- t-ZrO2(001)/cubic manganese sulfide (100) stack: r2SCAN+rVV10 ideal work of separation (W_sep) 1.50 J/m², smallest cross-interface atomic separation 2.04 Å, interface dipole 0.451 eV
- R-3m Bi2Se3(0001) on R-3m RbSmS2(0001): r2SCAN+rVV10 ideal work of separation (W_sep) 0.289 J/m², smallest cross-interface atomic separation 3.60 Å, interface dipole 2.56 eV
- monoclinic hafnium trisulfide (001)/anti-Ruddlesden-Popper Na4OI2(001) stack: r2SCAN+rVV10 ideal work of separation (W_sep) 0.210 J/m², smallest cross-interface atomic separation 3.42 Å, interface dipole 0.167 eV
- rhombohedral antimony(0001)/hexagonal lanthanum(0001) stack: r2SCAN+rVV10 ideal work of separation (W_sep) 1.43 J/m², smallest cross-interface atomic separation 3.04 Å, work function of Sb minus that of La 0.935 eV
- P42/nmc HfO2(101) on P-3m1 HfS2(0001): r2SCAN+rVV10 ideal work of separation (W_sep) 0.440 J/m², smallest cross-interface atomic separation 3.09 Å, interface dipole 0.719 eV
- hexagonal ZrNi3(10-10)/cubic titanium carbide (100) stack: r2SCAN+rVV10 ideal work of separation (W_sep) 3.26 J/m², smallest cross-interface atomic separation 1.95 Å, work function of ZrNi3 minus that of TiC 0.290 eV
- Fm-3m Pd(110) on P21/m Bi2In4S9(001): r2SCAN+rVV10 (remark: this method failed a lab check: work of separation) ideal work of separation (W_sep) 2.13 J/m²
- monoclinic zirconia(110)/triclinic CaGe2O5(10-1) stack: r2SCAN+rVV10 ideal work of separation (W_sep) 1.71 J/m², smallest cross-interface atomic separation 1.76 Å, interface dipole -2.51 eV
- tetragonal tin(100)/orthorhombic platinum monogermanide (001) stack: r2SCAN+rVV10 ideal work of separation (W_sep) 1.48 J/m², smallest cross-interface atomic separation 2.68 Å, work function of Sn minus that of PtGe -0.717 eV
- orthorhombic AuSn4(110)/cubic lead telluride (100) stack, fit 2: r2SCAN+rVV10 (remark: this method failed a lab check: work of separation) ideal work of separation (W_sep) 0.605 J/m²
- cubic rubidium fluoride (100)/orthorhombic antimony trisulfide (100) stack: r2SCAN+rVV10 ideal work of separation (W_sep) 0.204 J/m², smallest cross-interface atomic separation 2.22 Å, interface dipole -1.21 eV
- rhombohedral copper aluminum oxide (01-12)/cubic gallium arsenide (100) stack, fit 2: r2SCAN+rVV10 ideal work of separation (W_sep) 0.765 J/m², smallest cross-interface atomic separation 2.00 Å, interface dipole -0.636 eV
- orthorhombic potassium cuprate(III) (110)/hexagonal zinc oxide (10-10) stack: r2SCAN+rVV10 ideal work of separation (W_sep) 1.02 J/m², smallest cross-interface atomic separation 2.12 Å, interface dipole -3.33 eV
- P42/mnm MgF2(110) on R-3m Bi2Te2Se(0001): r2SCAN+rVV10 ideal work of separation (W_sep) 0.210 J/m², smallest cross-interface atomic separation 2.95 Å, interface dipole -0.0256 eV
- cubic carbon(100)/B1 lithium fluoride (100) stack: r2SCAN+rVV10 ideal work of separation (W_sep) 0.386 J/m², smallest cross-interface atomic separation 2.44 Å
- trigonal GST(0001)/rhombohedral barium hexafluorogermanate (11-20) stack: r2SCAN+rVV10 ideal work of separation (W_sep) 0.208 J/m², smallest cross-interface atomic separation 3.09 Å, interface dipole -0.0704 eV